When Zn2HgS3 [Fdd2, #43] is calculated with perturbation theory (r2SCAN), the ε_inf specified in the AMSET settings is 6.4.
When AlInSb2 [R3m, #160] (temperature: 600, bands: hse06, carriers: holes, doping: 19) is calculated with perturbation theory (r2SCAN), the ε_inf specified in the AMSET settings is 12.0.
We ran perturbation theory (r2SCAN) on Mg3Sb2 [I-42d] (temperature: 900, bands: hse06, carriers: holes, doping: 19) and found that its ε_inf specified in the AMSET settings is 8.4.
We ran perturbation theory (r2SCAN) on TaAg3Te4 [P-43m, #215] (temperature: 600, bands: hse06, carriers: holes, doping: 19) and found that its ε_inf specified in the AMSET settings is 6.7.
We ran perturbation theory (r2SCAN) on CaGe3Te4 [R3m, #160] (temperature: 600, bands: hse06, carriers: holes, doping: 19) and found that its ε_inf specified in the AMSET settings is 18.8.
When Zn3Cs2Se4 [Ibam, #72] (temperature: 900, bands: hse06, carriers: electrons, doping: 19) is calculated with perturbation theory (r2SCAN), the ε_inf specified in the AMSET settings is 4.8.
When MoO3 [Pc, #7] (temperature: 900, bands: hse06, carriers: electrons, doping: 19) is calculated with perturbation theory (r2SCAN), the ε_inf specified in the AMSET settings is 5.4.
When half-Heusler SnCoTa [F-43m, #216] (temperature: 900, bands: hse06, carriers: holes, doping: 19) is calculated with perturbation theory (r2SCAN), the ε_inf specified in the AMSET settings is 19.4.
When CdZnSb4 [P212121] (temperature: 600, bands: hse06, carriers: electrons, doping: 19) is calculated with perturbation theory (r2SCAN), the ε_inf specified in the AMSET settings is 12.7.
When ZnCd2HgSb4 [P2_1, #4] (temperature: 600, bands: hse06, carriers: holes, doping: 19) is calculated with perturbation theory (r2SCAN), the ε_inf specified in the AMSET settings is 25.1.
When Sn2HfSe4 [Pbam, #55] (temperature: 900, bands: hse06, carriers: electrons, doping: 19) is calculated with perturbation theory (r2SCAN), the ε_inf specified in the AMSET settings is 9.1.
When Te8S [C2, #5] (temperature: 300, bands: hse06, carriers: holes, doping: 19) is calculated with perturbation theory (r2SCAN), the ε_inf specified in the AMSET settings is 25.9.
We ran perturbation theory (r2SCAN) on GaZnON [Pmc2_1, #26] and found that its ε_inf specified in the AMSET settings is 5.1.
We ran perturbation theory (r2SCAN) on ZnHgTe2 [R3m, #160] (temperature: 600, bands: hse06, carriers: holes, doping: 19) and found that its ε_inf specified in the AMSET settings is 10.9.
When PbTe [P6_3/mmc, #194] (temperature: 300, bands: hse06, carriers: holes, doping: 19) is calculated with perturbation theory (r2SCAN), the ε_inf specified in the AMSET settings is 21.1.
When 2H-TaLiSe2 (temperature: 300, bands: hse06, carriers: holes, doping: 19) is calculated with perturbation theory (r2SCAN), the ε_inf specified in the AMSET settings is 11.7.
We ran perturbation theory (r2SCAN) on Nb2SiTe4 [P21/c] (temperature: 600, bands: hse06, carriers: holes, doping: 19) and found that its ε_inf specified in the AMSET settings is 16.8.
We ran perturbation theory (r2SCAN) on In7Tl6NaS14 [R-3, #148] (temperature: 600, bands: hse06, carriers: electrons, doping: 19) and found that its ε_inf specified in the AMSET settings is 8.4.
We ran perturbation theory (r2SCAN) on Ti2Cu7NaSe8 [F-43m, #216] (temperature: 300, bands: hse06, carriers: electrons, doping: 19) and found that its ε_inf specified in the AMSET settings is 7.9.
We ran perturbation theory (r2SCAN) on BiS2 [C2/m, #12] and found that its ε_inf specified in the AMSET settings is 11.9.
We ran perturbation theory (r2SCAN) on Sr2GeI2 [P2_1/m, #11] (temperature: 600, bands: hse06, carriers: holes, doping: 19) and found that its ε_inf specified in the AMSET settings is 6.4.
We ran perturbation theory (r2SCAN) on AlAuTe2 [I-42d, #122] (temperature: 600, bands: hse06, carriers: holes, doping: 19) and found that its ε_inf specified in the AMSET settings is 10.4.
When NbAu2AgTe4 [P-42m, #111] (temperature: 900, bands: hse06, carriers: electrons, doping: 19) is calculated with perturbation theory (r2SCAN), the ε_inf specified in the AMSET settings is 9.1.
When CdSb2 [I4_122, #98] (temperature: 600, bands: hse06, carriers: holes, doping: 19) is calculated with perturbation theory (r2SCAN), the ε_inf specified in the AMSET settings is 18.4.